Simulation summary

Compound & Method & Remark & Result \\
\hline
mixed Mo/Te divacancy in a suspended 2H-MoTe₂ monolayer & HSE06 & a charge is only barely stable & upper end of the range of stable charges 1 e; q_min (stable charge states) -2 e \\
one Au atom on a substrate-free 1T-PtSe₂ single layer with an isolated Se vacancy in the upper atomic plane of Se & rev-vdW-DF2 on r²SCAN+rVV10 geometries & the same calculation in r2SCAN+rVV10 missed its lab check & binding energy at the most stable site, relative to the free atom (positive = bound) 3.13 eV; energy at the penetration transition state, referenced to the free atom -0.75 eV; energy of the most strongly bound site measured from the adatom state on the pristine sheet -1.73 eV; saddle-point energy for permeation through the sheet, relative to an adatom on the pristine sheet 0.64 eV \\